Computed values

| Formula | System | Method | Remark | Result |
|---|---|---|---|---|
| amorphous SiO2 with an OH coverage of 4.1 nm⁻² | etch step (*O)2SiF2 + HCl(g) → (*O)SiClF2 + *OH (HCl breaking the Si-O back bond), starting geometry around one Si atom: Si-F bonds of 1.58 and 1.58 Å, Si-O bonds of 1.59 and 1.61 Å, in a cell of 1.45 nm² | r2SCAN+rVV10 | this method missed its lab check on barriers; one patch of a glass that a learned potential made; one site of one small amorphous model; the reference surface relaxed to a lower form; the surface is metastable, as it has a lower form | barrier height measured from the adsorbed state 1.31 eV; ETS relative to the separated reactants 0.97 eV; Eb,rev 0.71 eV |
| β-Si3N4(0001) with 6.0 OH/nm² and 6.0 NH/nm² | reaction aniline → NHPh* + H* (by N-H scission, opening one of the surface's Si-N bonds), 1.50 nm² of surface per supercell | rev-vdW-DF2//r2SCAN+rVV10 | r2SCAN+rVV10 missed its lab check on barriers; the slab has a lower form | barrier height measured from the adsorbed state 2.73 eV; apparent activation energy relative to the separated reactants 2.04 eV |
| pristine amorphous InGaZnO4 surface | etch step *In + *OH + HBr(g) → *In-Br + H2O(g) (HBr turning OH into H2O, with its Br going to In; once the site has reacted with 1 HBr), periodic surface cell, 1.16 nm² in area | ωB97M-V//r2SCAN+rVV10 | not checked against measurements; one patch of a glass that a learned potential made; the reference surface relaxed to a lower form | barrier height measured from the adsorbed state 0.45 eV; ETS relative to the separated reactants -0.11 eV |
| bare Ru(0001) surface | reaction MoO2Cl2 → MoO2Cl* + Cl* at a full inhibitor layer of acetic acid (bound by AcOH → C2H3O2* + ½ H2; 7.6 per nm²), 1.57 nm² of surface per supercell | rev-vdW-DF2//r2SCAN+rVV10 | not checked against measurements; the adsorbed precursor is ionized, so this holds only at about one per cell; the inhibitors move aside, over an unknown barrier | barrier height measured from the adsorbed state 1.65 eV |
| Si(111), with one H on each top Si atom | etch step (*Si)GeH2F + HF(g) → *SiH + GeH2F2(g) (HF breaking the last Ge-Si back bond), 1.15 nm² cell | rev-vdW-DF2//r2SCAN+rVV10 | r2SCAN+rVV10 missed its lab check on barriers | barrier height measured from the adsorbed state 1.71 eV; ETS relative to the separated reactants 1.33 eV; energy barrier of the back reaction from the adsorbed products 1.58 eV |
| H/Si(001)-(2×1) (H on the remaining sites, one C at the other end of the first atom's dimer) | reaction Cl* + H* → HCl(g) (recombinative desorption) at neighbouring atoms of two dimers in one row (Si-Cl and Si-H), slab model with a 2.36 nm² lateral cell | HSE06-D3(BJ)//r2SCAN+rVV10 with a ωB97M-V cluster correction | r2SCAN+rVV10 missed its lab check on barriers; a state with two lone dangling bonds may have a lower, spin-polarized form; the saddle may be that of another motion | activation energy barrier (Ea) 3.31 eV; reverse barrier height with respect to the products in their adsorbed state 0.08 eV |
| Si0.5Ge0.5(100)-(2×1), with one Cl on each dimer atom | etch step Cl2(g) → Cl (held as an anion, near the surface but with no covalent bond to it) + Cl (on the site's own Si and its neighbour Ge), with the surface's Si-Ge parted (the first reaction of Cl2 near the Si-Ge back bond of (*Ge)(*GeCl)(*Si)SiCl), periodic surface cell, 1.22 nm² in area | HSE06-D3(BJ)//r2SCAN+rVV10 with a ωB97M-V cluster correction | r2SCAN+rVV10 missed its lab check on barriers; another bond may react more easily; one random arrangement of the alloy | barrier height measured from the adsorbed state 0.93 eV; ETS relative to the separated reactants 0.75 eV; Eb,rev 0.54 eV; effective activation energy Ea,eff (largest uphill climb from any state to a later one) 0.93 eV |
| (10-10)-oriented GaN with an otherwise clean surface and −3.0% in-plane biaxial strain | reaction NH3(g) + CH3* → NH2* + CH4(g) (exchange with a surface group; the molecule's H atom bonds to the surface group's C atom, and the rest of the molecule stays on the surface) at a surface Ga atom, N-H at a neighbouring site, 1.24 nm² periodic surface cell | rev-vdW-DF2//r2SCAN+rVV10 | not checked against measurements | ΔE‡ (from the adsorbed state) 1.56 eV; TS energy vs. separated reactants -0.04 eV; reverse barrier height with respect to the products in their adsorbed state 0.93 eV |
| clean (10-10) surface of InN | reaction Mg (adatom) + In (top layer) → Mg (top layer) + In (adatom) (an adatom's exchange into the top layer), slab model with a 1.61 nm² lateral cell | rev-vdW-DF2//r2SCAN+rVV10 | not checked against measurements | activation energy barrier (Ea) 0.83 eV; reverse barrier from an intermediate 1.71 eV |
| amorphous Al2O3 with 7.2 OH/nm² | reaction C11H19O2* + H* → Hthd at a full inhibitor layer of 2,2,6,6-tetramethyl-3,5-heptanedione (enol) (bound by Hthd + OH* → C11H19O2* + H2O; 1.8 per nm²), 1.11 nm² of surface per supercell | rev-vdW-DF2//r2SCAN+rVV10 | r2SCAN+rVV10 missed its lab check on layers' densities and losses; crowded by its periodic images; one patch of a glass that a learned potential made; the slab has a lower form | kinetic barrier 1.33 eV |
| MgCl2(10-14) facet | ligand transfer Cl* + H(Me2amd) → Me2amd* + HCl (Me2amd = N,N'-dimethylacetamidinate), which hands Me2amd to a top Mg atom (originally bonded to 5 Cl), periodic surface cell, 1.56 nm² in area | ωB97M-V//r2SCAN+rVV10 | r2SCAN+rVV10 missed its lab check on barriers; a lower path may exist; the saddle may be that of another motion | barrier height measured from the adsorbed state 2.17 eV; ETS relative to the separated reactants 0.66 eV; energy barrier of the back reaction from the adsorbed products 0.33 eV |
| amorphous TiO2 with 4.1 OH/nm² | reaction C3H9OSi* + H2O → C3H10OSi + OH* at a full inhibitor layer of (dimethylamino)trimethylsilane (bound by SiMe3(NMe2) + H* → SiC3H9* + C2H7N; 3.4 per nm²), 1.46 nm² of surface per supercell | r2SCAN+rVV10 | this method missed its lab check on layers' densities and losses; one patch of a glass that a learned potential made | barrier height measured from the adsorbed state 0.72 eV; apparent activation energy relative to the separated reactants 0.25 eV; reaction energy to the adsorbed products, relative to the separated reactants 0.15 eV; reaction energy including product desorption, relative to the separated reactants 0.64 eV; ΔE_des (gaseous product) 0.48 eV |